Calculated properties

## parallel-stacked 3-layer MoSe$_{2}$ with an AbA BcB AbA sequence, sites lettered from the bottom, anions in capitals, doped by two symmetric gates, carriers at 300 K, atoms held fixed
rev-vdW-DF2 results
remark: not checked against measurements
carrier density in layer 1 from the bottom normalized to the total of 1×10¹³ electrons/cm²: 0.30
carrier density in layer 2 from the bottom normalized to the total of 1×10¹³ electrons/cm²: 0.40
carrier density in layer 3 from the bottom normalized to the total of 1×10¹³ electrons/cm²: 0.30
carrier density in layer 1 from the bottom normalized to the total of 3×10¹³ electrons/cm²: 0.32
carrier density in layer 2 from the bottom normalized to the total of 3×10¹³ electrons/cm²: 0.36
carrier density in layer 3 from the bottom normalized to the total of 3×10¹³ electrons/cm²: 0.32